First-principles data

Formula & Symmetry & System & Functional & Remark & Emission linewidth at 300 K for hole capture by the 0 charge state [eV] \\
\hline
orthorhombic ordered Hf0.5Zr0.5O2 & No. 65 & Ta_{Hf} & DD-RSH-CAM & this method missed its lab check on levels & 0.76 \\